Simulation summary

rhombohedral Co7Fe2Si3O16 (space group R3m, No. 160)
functional: r2SCAN
net magnetic moment: 0.5 μB/atom

orthorhombic Hf6CrMn3Ga2N2 (space group Imma, No. 74)
functional: r2SCAN
volume: 15 Å³/atom

Ga3AlO3 (space group C2/m)
functional: r2SCAN
density: 5.37 g/cm³
energy above competing phases: 157 meV/atom
cohesive energy: 4.73 eV/atom
states at Fermi level: 0.16 per eV per atom

monoclinic MoTcBr7 (space group P2/c, No. 13)
functional: r2SCAN+rVV10
net magnetic moment: 0.0 μB/atom

monoclinic BaSbSe2S(001) surface (space group P21/c, No. 14)
functional: r2SCAN+rVV10
work function: 4.3 eV

orthorhombic Sb2TeS2 (space group Pnma, No. 62)
functional: r2SCAN+rVV10
theoretical least direct gap: 1.50 eV

RbOs(BO3)2 (space group R-3)
functional: r2SCAN
formation energy: -2.0 eV/atom

orthorhombic sodium nickel phosphate (NaNiPO4) (space group Fdd2, No. 43)
functional: r2SCAN+U
volume: 11 Å³/atom

monoclinic InGa2AlO6 (space group C2/c, No. 15)
functional: r2SCAN
formation energy: -2.3 eV/atom

rhombohedral scandium(III) sulfide (Sc2S3) (space group R-3, No. 148)
functional: HSE06
theoretical least direct gap: 2.84 eV
measured: Sc2S3 (Fddd): band gap = 2.8 eV

tetragonal cupric oxide (CuO) (space group P42/mmc, No. 131)
functional: r2SCAN
density: 6.14 g/cm³
energy above competing phases: 9 meV/atom
cohesive energy: 4.13 eV/atom
measured: CuO (C2/c): cohesive energy = 744.8 kJ/mol (298 K); CuO (tenorite, C2/c): density = 6.4 g/cm³

Ti2Co2In (space group P4/mbm), (211) surface
functional: r2SCAN
surface energy: 1.9 J/m2

GaGeBi2 (space group P3)
functional: r2SCAN+rVV10
remark: the magnetic order is undecided
net magnetic moment: 0.0 μB/atom

hexagonal Zr2VAl3 (space group P63/mmc, No. 194)
functional: PBEsol
formation energy: -0.4 eV/atom

monoclinic Ga2ZrO3 (space group Pc, No. 7)
functional: r2SCAN
formation energy: -2.4 eV/atom

SrIn2SnN4 (space group R3m)
functional: r2SCAN
net magnetic moment: 0.0 μB/atom